First-principles data

- 21H-SiC (space group No. 156), biaxially strained by +2% in the (0001) plane, cell otherwise fixed: Vashishta (force field) strain energy Es 12.96 meV atom⁻¹, ⟨σ∥⟩ (tension positive) 9.429 GPa
- KNaZn3O4 (potassium sodium zinc oxide) (space group No. 8), +2.25% (001) biaxial strain: DFT-r2SCAN strain energy Es 4.261 meV atom⁻¹, ⟨σ∥⟩ (tension positive) 2.294 GPa
- Li2NiBr5 (space group Cm), -1.6% biaxial strain in the (010) plane: PET-OMat-S (machine-learned potential) strain energy Es 0.742 meV atom⁻¹, ⟨σ∥⟩ (tension positive) -0.282 GPa
- Mg2VO3 (magnesium vanadium oxide) (space group No. 71), +1% uniaxial deformation along [010]: PET-OMat-S+D3(BJ) (machine-learned potential) strain energy Es 0.968 meV atom⁻¹, longitudinal stress in uniaxial tension (+) or compression (−) 3.023 GPa
- Co5GaC2 (space group Immm), -0.5% biaxial strain in the (001) plane: DFT-PBEsol (remark: doubtful) strain energy Es 0.487 meV atom⁻¹, spin polarization P close to the Fermi level -7.26 %
- YCrFeCoC (space group Pmmm), -4.5% biaxial strain in the (001) plane: PET-OMat-S (machine-learned potential) strain energy Es 53.58 meV atom⁻¹, ⟨σ∥⟩ (tension positive) -17.28 GPa
- In2Al4P5Sb (space group No. 156), +1% (10-10) biaxial strain: PET-MAD-S 1.6 (machine-learned potential) strain energy Es 2.036 meV atom⁻¹, ⟨σ∥⟩ (tension positive) 1.346 GPa
- intermetallic Ru2Al3 (space group No. 139), -1.5% uniaxial deformation along [100]: SevenNet-l3i5 (machine-learned potential) strain energy Es 0.861 meV atom⁻¹, longitudinal stress in uniaxial tension (+) or compression (−) -1.362 GPa